Computed values

Fe4Pt3Pd2 (space group C2/m)
functional: HSE06 hybrid DFT
magnetic moment: 1.65 Bohr magnetons per atom

trigonal Co7Pd4Ni3 intermetallic (space group P3m1)
functional: r2SCAN meta-GGA
DOS within ~0.4 eV of EF: 0.897 states/eV per atom
spin polarization near the Fermi level: -62.64 %
maximum site-projected spin moment: 2.052 Bohr magnetons

monoclinic Nb2MoAl9 intermetallic (space group C2/m), neutral Mo(Al) (site 3 of 5), 36-atom simulation cell
functional: DFT (PBEsol)
DOS within ~0.4 eV of EF: 0.388 states/eV per atom
M_tot per cell: 0.000 Bohr magnetons
maximum site-projected spin moment: 0.000 Bohr magnetons

CuAu-type NbIr, (101) surface plane, d_slab = 4.6 Å
functional: rVV10
remark: doubtful: it includes the strain energy of another functional's geometry
γ_surf: 2.31 J/m^2

orthorhombic CaAuIn2 intermetallic (space group Cmcm), (110) surface plane, d_slab = 8.4 Å
functional: vdW-DF-cx
vacuum work function: 2.65 eV

rhombohedral ZnGeSn2O6 (space group R3), In(Ge), 1 in every 4 substituted
functional: DFT (PBEsol)
ΔE_sub: -1.10 eV

tetragonal titanium molybdenum nitride (TiMoN) (space group P4/nmm)
functional: r2SCAN+D3(BJ)-ATM
DOS within ~0.4 eV of EF: 0.526 states/eV per atom

orthorhombic beryllium zinc telluride (BeZn7Te8) (space group Amm2)
functional: HSE06 hybrid DFT
calculated widest band gap in the vicinity of the Fermi level: 2.475 eV
calculated highest occupied to lowest unoccupied eigenvalue gap: 2.475 eV